## Nb2Ni(100) surface (I4/mcm, no. 140), 9.2-Å-thick slab
DFT-PBEsol results
electronic DOS in a window of about ±0.2 eV centered on the Fermi energy: 1.217 states/eV per atom

## ordered Mg2PdGa0.5Al0.5(11-20) surface (P-6m2, no. 187), 6.6-Å-thick slab
DFT-HSE06 results
electronic DOS in a window of about ±0.2 eV centered on the Fermi energy: 0.348 states/eV per atom

## UHg2 (P6/mmm), (10-10) surface, 8.8 Å film
WC results
electronic DOS in a window of about ±0.2 eV centered on the Fermi energy: 2.031 states/eV per atom
electron spin polarization in an energy window around E_F: 53.88 %
largest local spin magnetic moment μ_spin: 2.725 μ_B

## CaCu2GaGe (Imm2, no. 44)
DFT-r2SCAN results
electronic DOS in a window of about ±0.2 eV centered on the Fermi energy: 0.361 states/eV per atom

## HfW3C4(010) surface (C2/m, no. 12), 7.8-Å-thick slab
DFT-r2SCAN results
electronic DOS in a window of about ±0.2 eV centered on the Fermi energy: 0.445 states/eV per atom

## TiNb2Mo(110) surface (Fm-3m, no. 225), 9.1-Å-thick slab
SG4 results
electronic DOS in a window of about ±0.2 eV centered on the Fermi energy: 1.492 states/eV per atom

## HfTiTe4 (P2/m), sheet, 1 layer
rVV10 results
remark: doubtful
electronic DOS in a window of about ±0.2 eV centered on the Fermi energy: 0.347 states/eV per atom

## Zr3Au2Zn4(001) surface (C2/m, no. 12), 21.0-Å-thick slab
optB88-vdW results
electronic DOS in a window of about ±0.2 eV centered on the Fermi energy: 0.721 states/eV per atom